First-principles data

At the DFT (r2SCAN) level, an ErH2/ZnO (10-10) Schottky contact shows an interface energy of -3.77 J/m².
At the DFT (r2SCAN) level, an Er/AlN (000-1) Schottky contact shows an interface energy of 0.05 J/m².
At the DFT (r2SCAN) level, an Yb3Si5/Ga2AsP (001) Schottky contact shows an interface energy of -0.14 J/m².
At the DFT (r2SCAN) level, a Lu/6H-SiC (000-1) Schottky contact shows an interface energy of 0.48 J/m².
According to DFT (r2SCAN), a WN/InAlP2 (001) Schottky contact has an interface energy of -2.23 J/m².
According to DFT (r2SCAN), a Tb/c-BN (110) Schottky contact has an interface energy of 0.59 J/m².
At the DFT (r2SCAN) level, a Zr/Ga2AsSb (110) Schottky contact shows an interface energy of -1.48 J/m².
According to DFT (r2SCAN), a TaN/InGaP2 (001) Schottky contact has an interface energy of 0.95 J/m².
At the DFT (r2SCAN) level, a ZrSi/AlGaAs2 (001) Schottky contact shows an interface energy of 0.73 J/m².
According to DFT (r2SCAN), a Ni/InP (001) Schottky contact has an interface energy of -0.10 J/m².
At the DFT (r2SCAN) level, a CrSi/6H-SiC (000-1) Schottky contact shows an interface energy of 1.97 J/m².
According to DFT (r2SCAN), Ni3Al on Si(111) has an interface energy of -0.16 J/m².